Computed values

| Compound | System | Method | Remark | Integrated IR absorption intensity per cell, polarised along the surface normal [km/mol] |
|---|---|---|---|---|
| α-cristobalite SiO2(101) with 4.9 single silanols per nm² | band of the Si-O stretch of OH bonded to Si (mixed with the bend of OH bonded to Si; motion of the slab's own bonds; the lower in wavenumber of 2 such; one mode per cell) at the reacting site before the step O-Hf(C5H5)2Cl* + H2O → O-Hf(C5H5)2(OH)* + HCl (earlier: HfCp2Cl2 binds at O-H and loses Cl as HCl), 1.6 nm² cell | r2SCAN+rVV10 | not checked against measurements | 48 |